DFT results

According to HSE06, KCdFBrCl [Pm] has a ΔH<sub>mix</sub> relative to KCdFCl<sub>2</sub> (P21/m) and KCdFBr<sub>2</sub> (P21/m) of 2.120 meV/atom.